Computed values

Cd3ZnTe4 (space group Cm), +1.5% biaxial strain in the (001) plane | DFT (LDA) | m_e* 0.06 mₑ
β-zirconium nitride chloride, -4.5% biaxial strain in the (0001) plane | r²SCAN+D3(BJ) | m_e* 0.70 mₑ
SiGe₃O₈ (space group C2/m) | rev-vdW-DF2 | m_e* 0.26 mₑ
RbAu₃S₂ (space group C2/m), -1.5% uniaxial strain along [010] | DFT-PBE | m_e* 0.38 mₑ
InAl₅Sb₆ (space group P31m), +2.4% biaxial strain in the (10-10) plane, other dimensions held | GLLB-SC | m_e* 0.08 mₑ
Cs₂HgS₂ (space group Pbam), +2.4% biaxial strain in the (010) plane | GLLB-SC | m_e* 0.68 mₑ
LaN₃O₉ (space group C222₁) | DFT-r2SCAN (remark: doubtful) | m_e* 5.38 mₑ
BaAlSiH (space group P3m1), +0.5% biaxial strain in the (0001) plane | DFT (LDA) | m_e* 0.25 mₑ
Sc₂TaNbO₈ (space group P2) | DFT (LDA) (remark: doubtful) | m_e* 1.98 mₑ
Ga2SeS (space group R3m), +3.38% shear strain between [1-100] and [0001] | LDA (VWN) | m_e* 0.13 mₑ
CdMgSSe (space group P3m1) | PBE+D4 | m_e* 0.16 mₑ
Mg₂SiGeO₆ (space group Cm) | DFT-PBEsol | m_e* 0.40 mₑ
KLaPdO3 (space group C2/m), +1.6% biaxial strain in the (010) plane, other dimensions held | DFT-PBE (remark: doubtful) | m_e* 0.45 mₑ
Hf2ZrSnO8 (space group Cmmm), at 3 GPa | DFT-PBE | m_e* 0.61 mₑ
Na₃LiZn₂S₄ (space group Imm2), at 5 GPa | DFT (LDA) | m_e* 0.24 mₑ
LaLuO3 (space group C2/m), +2% uniaxial strain along [100] | DFT-r2SCAN | m_e* 1.25 mₑ
MgZn₂Te₃ (space group P6₃mc), on the lattice of CdZn2Te3 | PBE+D3(BJ) | m_e* 0.11 mₑ
ScInAl₂O₆ (space group R3) | DFT-PBEsol | m_e* 0.41 mₑ
GaAlN2 (space group R3m), +1% biaxial strain in the (0001) plane | DFT-PBE | m_e* 0.21 mₑ
magnesium metasilicate (space group Ibam) | PBE+D4+U | m_e* 0.49 mₑ
Hf₃Si₃N₈ (space group Pm) | DFT (LDA) | m_e* 0.65 mₑ
YSc4InN6 (space group Cm), -4.5% uniaxial strain along [010], other dimensions held | DFT-PBEsol | m_e* 0.27 mₑ
AlBN2 (space group P3m1) | PBEsol+D3(BJ) | m_e* 0.49 mₑ
lithium calcium germanate (space group I4̄2m), -1.5% biaxial strain in the (001) plane, other dimensions held | DFT-PBE | m_e* 0.48 mₑ
Pb3ZnSe4 (space group P3m1) | WC | m_e* 0.43 mₑ
Na5F3Cl2 (space group R-3m), at 3 GPa | DFT-r2SCAN | m_e* 0.53 mₑ
Mo4S5Se3 (space group Cm), -2.4% biaxial strain in the (100) plane | GFN1-xTB (tight binding) (remark: doubtful: it relaxed to a cell whose proportions differ from the given one's by over 8%) | m_e* 1.03 mₑ
Sc2Al3B3N8 (space group Pm) | DFT-PBEsol | m_e* 1.16 mₑ
WMoTe4 (space group P-6m2) | PW91 | m_e* 0.47 mₑ
GaAlO3 (space group R-3) | DFT (LDA) | m_e* 0.31 mₑ
WMo₃S₂Se₆ (space group Cm), -4.5% biaxial strain in the (100) plane, other dimensions held | r²SCAN+D3(BJ) (remark: doubtful) | m_e* 0.43 mₑ
MgCd5Se3Te3 (space group P3m1), +1% uniaxial strain along [0001], other dimensions held | DFT-PBEsol (remark: doubtful: the gap is so narrow that the bands may be inverted) | m_e* 0.06 mₑ